Calculated properties

Ta₂Pd (No. 129) by mBEEF => density of states N(E) averaged over approximately E_F ± 0.4 eV 0.767 states/eV per atom
Sc₃Pt₂Al (No. 12), cadmium atom occupying an aluminum lattice site (Cd_Al), site fraction 1/6 by r2SCAN => density of states N(E) averaged over approximately E_F ± 0.4 eV 0.579 states/eV per atom
SrY3In4 (P4/mmm), neutral Y-on-Sr antisite, 32-atom cell by HISS => density of states N(E) averaged over approximately E_F ± 0.4 eV 0.462 states/eV per atom
VCo3 (Pm-3m), Nb substituting for Co, 16.7% Nb by LDA (VWN) => density of states N(E) averaged over approximately E_F ± 0.4 eV 1.028 states/eV per atom
Zr₂Nb₂WC₅ (No. 8) by r2SCAN+SOC => density of states N(E) averaged over approximately E_F ± 0.4 eV 0.293 states/eV per atom
alpha-SnO (P4/nmm), Lu substituting for Sn, 1 in 16 by HSE06+D3(BJ) => density of states N(E) averaged over approximately E_F ± 0.4 eV 0.098 states/eV per atom
Hf₃Zr₃In (No. 176), neutral hafnium-on-indium antisite defect (Hf_In), calculated in a cell of 28 atoms by HSE06 => density of states N(E) averaged over approximately E_F ± 0.4 eV 0.671 states/eV per atom
ZrMo₂Se₄Te₂, neutral molybdenum monovacancy (V_Mo) (next to 3 Se and 3 Te) in a sheet, calculated in a cell of 27 atoms by HSE06 => density of states N(E) averaged over approximately E_F ± 0.4 eV 0.245 states/eV per atom
CaFe4Al8 (I4/mmm), neutral Al vacancy (10-fold site), 26-atom cell by HSE06 => density of states N(E) averaged over approximately E_F ± 0.4 eV 0.288 states/eV per atom, spin polarization near the Fermi level -20.28 %, total spin moment per cell 19.62 μ_B, largest local magnetic moment (spin contribution) 2.714 μ_B
Zr3AlC2 MAX phase (P63/mmc), O substituting for C, 1 in 12 by r2SCAN => density of states N(E) averaged over approximately E_F ± 0.4 eV 0.280 states/eV per atom
YSi₃ (No. 139), scandium atom occupying an yttrium lattice site (Sc_Y) (17-fold site), site fraction 1/8 by HSE06 => density of states N(E) averaged over approximately E_F ± 0.4 eV 0.307 states/eV per atom
Sc2SbTe (R-3m), neutral Sc vacancy, 28-atom cell by HISS => density of states N(E) averaged over approximately E_F ± 0.4 eV 0.314 states/eV per atom